We ran BLYP+D3(BJ) on Mg2CdHgZnS5 in Cm and found that its cell volume per atom is 22.8 Å³/atom.

We ran Stillinger-Weber (force field) on Cd6ZnSe3Te4 in R3m and found that its cell volume per atom is 30.4 Å³/atom.

When BaCaH2O2At2 in Cm is calculated with r²SCAN+D3(BJ), the cell volume per atom is 25.1 Å³/atom.

When Fr2WOCl5 in I4mm is calculated with HSE06, the cell volume per atom is 32.8 Å³/atom.

We ran PBEsol on intermetallic TaCu3 in P-6m2 and found that its cell volume per atom is 13.3 Å³/atom.

We ran r2SCAN on ScAlPAs in Cm and found that its cell volume per atom is 24.3 Å³/atom.

When intermetallic Mg2AgHg3 in R-3m is calculated with r2SCAN, the cell volume per atom is 21.8 Å³/atom.

When ordered Hf0.5Zr0.25Ti0.25SSe in P1 is calculated with LDA, the cell volume per atom is 21.4 Å³/atom.